DFT results

RPBE at r2SCAN's lattice predicts that an oxygen–hydrogen defect pair (O(i)–H(i)) in alpha-quartz SiO2 (charge -1, C1 symmetry, local vibrational mode: the only one, mainly a stretch of O-H) has a harmonic wavenumber of 3768 cm-1. PBEsol predicts that the band of the antisymmetric Hf-Cl stretch of Cl bonded to Hf (one mode per cell) at the reacting site after the step O-H* + HfCl4 → O-HfCl3* + HCl on 2×1-reconstructed (100) face of silicon with each row consisting of identically oriented OH–Si–Si–H dimers (1.2 nm² per periodic cell) (remark: the product may have lower forms; less sure, as it couples to atoms that were held) has a harmonic wavenumber of 365 cm-1.